Simulation summary

At the ωB97M-V//ωB97X-D3(BJ) level, gaseous tBu-dad (name: 1,4-di-tert-butyl-1,4-diazabutadiene) shows a N 2p weight in the hole orbital created by vertical ionization of 63 %, a C 2p weight in the hole orbital created by vertical ionization of 16 %, a H 1s weight in the hole orbital created by vertical ionization of 10 %, a N 2s weight in the hole orbital created by vertical ionization of 8 % and a hole-orbital RMS radius (vertical ionisation) of 1.5 Å.
According to PBEsol ΔSCF on HSE06 geometries, a Si atom (bonded to 4 N at 1.62 to 2.03 Å; 0.0 Å from the defect's centre; 6.4 Å into the amorphous Si3N4 from the interface) at a Si dangling bond (backed by three N) (charge +1; 6.4 Å into the amorphous Si3N4 from the interface) in a stack of SiO2/Si3N4 (model 2) (remark: atoms' shifts narrowly missed their lab check; one small model of the interface; the frozen core made Si's shifts 12% too large in test molecules) has a Si 2p binding energy shift relative to the average inside the defect-free amorphous Si3N4 of 0.90 eV, an initial-state Si 2p CLS vs. the mean line of the defect-free a-Si3N4 interior of 0.88 eV and a final-state contribution to the Si 2p core-level shift relative to the mean line inside defect-free amorphous Si3N4 of 0.02 eV.
At the r²SCAN level, Cl substituting for Al at the Σ3 (112)[1-10] symmetric tilt grain boundary in RhAl with the CsCl structure (substitutional at the most open Al site, one solute per 0.87 nm²) (remark: not checked against measurements) shows a solute segregation energy, referenced to a substitutional site in bulk RhAl (negative values favour segregation) of -0.75 eV.
At the scalar-relativistic LDA level, the Co–Tl pair (neutral atoms, isolated) (state: lowest found, energy reference: free atoms) (remark: not checked against measurements) shows an interatomic potential at 0.35 Å of 7752.5 eV, an interatomic potential at 0.4 Å of 5282.7 eV, an interatomic potential at 0.45 Å of 3727.5 eV, an interatomic potential at 0.5 Å of 2690.7 eV, an interatomic potential at 0.6 Å of 1432.2 eV and an interatomic potential at 0.7 Å of 791.7 eV.
According to B2GP-PLYP-D3(BJ)//ωB97X-D3(BJ), the gas-phase reaction e + RuHCl3 → RuCl3 + H⁺ + 2e (remark: not checked against measurements; a ground state's spin is unsure) has a thermodynamic energy threshold E_thr at 0 K of 15.99 eV.
At the PBEsol level, w-GaN:Sc with Sc at 8.33% of cation sites ((0001) film, -3% biaxial strain, one Ga44Sc4N48 SQS, lowest-barrier unconstrained switching path found, 48 f.u.) (remark: not checked against measurements) shows a ferroelectric switching energy barrier of 115.0 meV per formula unit.
At the RPBE//rev-vdW-DF2 level, the reaction C2H2* → CHC* + H* on Co/Si-terminated CoSi(100) shows a reaction barrier measured from the adsorbed reactant of 0.97 eV and an ETS − E(gas-phase reactant) of -0.37 eV.
At the RPBE//rev-vdW-DF2 level, Ru(10-11) with adsorbed CNH (remark: the same calculation in rev-vdW-DF2 missed its lab check) shows a formation energy relative to CH4(g), NH3(g) and H2(g) of 1.54 eV.
According to r²SCAN with a full core hole, an O atom (neighbours Zn at 1.92 Å (which has 4 O), Zn at 1.95 Å (4 O), In at 2.15 Å (6 O); 2.3 Å from the defect) at an O vacancy (charge +2; the missing O was bonded to 2 In, 1 Ga and 1 Zn; nearest metals In at 1.9 Å, Zn at 2.0 Å, Ga at 2.4 Å, In at 2.6 Å and Zn at 3.2 Å) in a-In–Ga–Zn–O with cation ratio In:Ga:Zn = 1:1:4 (remark: such values missed their lab check; a learned potential made the glass) has a defect-induced shift of the same atom's O K-edge onset of 0.13 eV and an E_centroid(with defect) − E_centroid(without defect) for the same atom's O K-edge absorption of -0.27 eV.
According to rev-vdW-DF2//r²SCAN+rVV10, the reaction [C2H6N]* + Ru(chd)(CO)3 → [C2H6N]Ru(chd)(CO)2* + CO (Ru(chd)(CO)3 = tricarbonyl(1,3-cyclohexadiene)ruthenium) at a full inhibitor layer of bis(dimethylamino)dimethylsilane (bound by SiMe2(NMe2)2 → SiC4H12N* + C2H6N*; 1.1 per nm²), less one molecule per cell, on bare TiN(100) (1.78 nm² cell) (remark: not checked against measurements) has an adsorbed-product state energy with respect to the isolated reactants of 0.84 eV and a ΔE, separated reactants → separated products of 1.01 eV.
According to PBE0-D3(BJ)//ωB97X-D3(BJ), the dissociation of gaseous Zr(CF3)Cl3 into ZrCl3 and CF3 (remark: not checked against measurements) has an energy required to break the bond at T = 0 K of 2.66 eV.
According to PBEsol, w-Al0.67Sc0.33N:Ga with Ga at 16.7% of cation sites ((0001) thin film under +3% biaxial strain, one quasirandom Al24Sc16Ga8N48 supercell) (remark: not checked against measurements) has a static dielectric constant perpendicular to c at fixed strain of 10.89 and an ε∥(0) for E ∥ c at fixed strain of 17.86.
According to HSE06 on r²SCAN+rVV10 geometries, antipolar orthorhombic Pbca ZrO2 with cation fractions of 12.5% gadolinium and 12.5% niobium (no applied stress, one SQS realization with cell contents Zr24Gd4Nb4O64) (remark: not checked against measurements; 4f levels left out) has a computed band gap Eg (counting any defect levels) of 4.4 eV.
According to RPBE//rev-vdW-DF2, the reaction CHCC* → CHC* + C* on Al/Sc-terminated Al3Sc(111) (remark: a much lower path may exist) has a reaction barrier measured from the adsorbed reactant of 1.59 eV.
At the LDA level, Ba-substituted perovskite SrTiO3 (3 Ba on Sr sites per 4 formula units) (lowest arrangement found, (001) film at 0% biaxial strain, space group Pm, pseudocubic axes a ≤ b, single domain at 0 K and fixed strain) (remark: the same calculation in r2SCAN+rVV10 missed its lab check; functionals disagree over twofold along one direction; for one orientation of the dopants; the cell is polar, so this may be a frozen ferroelectric's response; omits the quantum motion that keeps real SrTiO3 non-polar) shows a lowest principal static dielectric constant of 83.5, a middle principal value of the diagonalised static permittivity tensor of 172 and a largest principal zero-frequency dielectric constant of 184.
At the PBE0-D3(BJ)//ωB97X-D3(BJ) level, H atom loss from gaseous GeH3I to form GeH2I (remark: not checked against measurements) shows an energy required to break the bond at T = 0 K of 3.30 eV.
At the ωB97M-V/SMD//B3LYP-D4 with no outer waters level, aqueous [Fe(C2H3N)(H2O)5]³⁺ (octahedral, sextet, ligand bound by 1 N; ligand, in any protonation state: acetonitrile) shows a HOMO eigenvalue of -12.891 eV, a LUMO energy level (E_LUMO, potentially a diffuse state) of -2.909 eV, an implicit-solvent free energy of solvation of -1804.2 kJ mol⁻¹ and an electric dipole moment μ (centre-of-mass origin) of 6.93 D.
At the DD-PBE0 on HSE06 geometries level, an Y interstitial (Y_i) in diamond cubic Si in Fd-3m, No. 227 (charge +2, spin 1/2, about C3v symmetry, nucleus: Si with 4 Si at 2.33 to 2.54 Å and 1 Y at 2.87 Å, 2.87 Å from the atom with the most spin, mean of 3 alike) shows a N↑ − N↓ in the atom's Voronoi cell of 0.072 electrons.
At the ωB97M(2)//PBE0-D3(BJ) level, the gas-phase reaction ReO3F → ReO3 + F shows a BDE_298 of 521.2 kJ mol⁻¹.
At the ωB97M-V//ωB97X-D3(BJ) level, gaseous VOBr⁺ (cation of: bromooxovanadium) shows a ground-state multiplicity of 2.
According to harmonic transition-state theory on rev-vdW-DF2, bond cleavage in adsorbed SiCl3 yielding SiCl2* + Cl* on the Mo/Si termination of tetragonal MoSi2(110) (remark: this method missed its lab check on barriers) has a log10 of the rate constant of the forward reaction in s⁻¹ at 200 °C of 12.5, a log10 of the rate constant of the forward reaction in s⁻¹ at 300 °C of 12.6, a log10 of the rate constant of the forward reaction in s⁻¹ at 400 °C of 12.7 and a log10(k_rev/s⁻¹) at 300 °C, per site at unit coverages of 11.5.
According to PBEsol, planar-constrained hexagonal h-GaN with 12.5% of the cations replaced by B (no applied stress, one SQS realization with cell contents Ga42B6N48) (remark: not checked against measurements) has an energy relative to the wurtzite-type (B4) structure of 404.8 meV per formula unit.
At the r²SCAN level, Si on Sn's site in rutile SnO2 in P42/mnm (charge 0) shows a mean Bader charge on 4 O atoms at 3.8 Å from the defect centre of -1.28 e.
According to r²SCAN+rVV10//rev-vdW-DF2, the reaction AlH(acac)* → AlH* + acac* on Mo(110) (acac: acetylacetonate) (remark: the same calculation in rev-vdW-DF2 missed its lab check; DFT didn't follow the whole path) has a reaction barrier measured from the adsorbed reactant of 0.90 eV.
At the ωB97M-V//ωB97X-D3(BJ) level, the gas-phase DEA channel TaF5(AsH3) + e⁻ → TaF4(AsH3)⁻ (as loosely bound fragments) + F (remark: not checked against measurements) shows a thermodynamic energy threshold E_thr at 0 K of 4.29 eV.
At the PBE0-D3(BJ)//ωB97X-D3(BJ) level, the gas-phase reaction HfCpCl3 + Si(OH)(OSiH3)3 → HfCp(OH)Cl2 + SiCl(OSiH3)3 (second reactant: a molecular model of a lone silanol; surface modeled: silica) (remark: not checked against measurements) shows a ΔH_rxn at 298 K of 40.6 kJ mol⁻¹.
According to RPBE//rev-vdW-DF2, CH3C(CH2)CH3* on Si-terminated t-WSi2(112) (remark: the same calculation in rev-vdW-DF2 missed its lab check) has an adsorption energy ΔE_ads (exothermic negative) of -0.29 eV and a formation energy with CH4(g) and H2(g) as reference states of 3.38 eV.
At the LAK on r²SCAN geometries level, an In atom (bonded to 5 O; 3.49 Å from the defect) at an O vacancy (charge 0; the missing O was bonded to 1 In and 2 Ga; nearest metals Ga at 1.5 Å, Ga at 1.6 Å, In at 2.3 Å, In at 3.5 Å and Ga at 3.6 Å) in amorphous In-Ga-O with In:Ga = 1:1 (remark: such values missed their lab check, which had only other elements; a learned potential made the glass; includes a lasting rearrangement of the glass) shows a ¹¹⁵In nuclear quadrupole coupling constant (C_Q) of -334 MHz.
According to PBEsol on r²SCAN geometries, Ru interstitial in a-Si3N4 (charge state +1, EF at midgap, averaged over the lowest-energy site of each cell) (remark: not checked against measurements; a learned potential made the glass; the guest binds to a flaw of the glass in some cells) has an E_sol (ref. bulk Ru) of 2.74 eV and a solution energy relative to a free ruthenium atom of -5.03 eV.
According to RPBE//r²SCAN+rVV10, the reaction N-H* + Sn(NMe2)4 → N-Sn(NMe2)3* + HNMe2 (first ligand exchange) on AlN(10-10) with NH2 on every surface Al and H on every surface N, one per atom (A = 0.93 nm² per surface cell) (remark: r2SCAN+rVV10 missed its lab check on barriers; a higher saddle may lie on the way; a lower path may exist; crowded by its periodic images) has an activation energy from the adsorbed state of 2.41 eV, an ETS relative to separated reactants of 3.08 eV, an Ea,rev (from adsorbed products) of 0.78 eV and an overall barrier height, largest energy difference between any state and a later, higher one, counting desorption of 3.08 eV.
At the r²SCAN level, Si substituting for Al at the coincidence interface of NiAl(110) with Si-terminated 3C-SiC(111) (solute coverage 1 atom per 1.16 nm², 10:14 coincidence cell, 10.9° rotation, SiC strained 1.4% and -0.6%) (remark: not checked against measurements; an idealized interface, with no sites tried inside the SiC; includes a transfer of charge that parted faces wouldn't have) shows an energy change on moving a substitutional solute atom from bulk NiAl to the SiC fracture surface of 1.15 eV.
At the scalar-relativistic r²SCAN level, the W–Au pair (neutral atoms, isolated) (energies in the center-of-mass system, collision at zero impact parameter, lowest state found) (remark: not checked against measurements; lacks spin-orbit coupling, which matters here) shows a turning-point distance for a collision energy of 1 eV of 1.957 Å, a turning-point distance for a collision energy of 3 eV of 1.878 Å, a turning-point distance for a collision energy of 10 eV of 1.713 Å, a turning-point distance for a collision energy of 30 eV of 1.503 Å, a turning-point distance for a collision energy of 100 eV of 1.241 Å and a turning-point distance for a collision energy of 300 eV of 1.008 Å.